Simulation summary

rutile germania (#136), gallium-for-germanium substitution next to a silicon-for-germanium substitution, charge +1, spin 1, about Cs symmetry, nucleus: Ge with 6 O at 1.82 to 1.98 Å, 1.98 Å from the atom with the most spin / PBEsol on HSE06 geometries (remark: not a gapped ground state in this method) / quadrupole coupling eQVzz/h of ⁷³Ge: 15.8 MHz / net spin on the atom (in its Voronoi cell): -0.006 electrons